{"formula": "InGaZnO4", "sg": "P2/m", "case": "Li on Zn's site, with its cations ordered, in its lowest form at each charge", "xc": "DD-r2SCAN", "remark": "not checked against measurements", "P_min (q = -1, EF at VBM), lowest principal value of the elastic dipole tensor Pij (P > 0 for expansion) [eV]": -6.7, "middle of the three eigenvalues of the elastic dipole P, charge state q = -1, Fermi level pinned at the VBM, P > 0 for expansion [eV]": -2.1, "most positive principal value of the elastic dipole tensor for charge state -1, Fermi level pinned at the VBM (positive for an expansive defect) [eV]": -0.8}